ZnSnO₂ (space group P4mm)
functional: rev-vdW-DF2
average electron effective mass: 0.34 m_e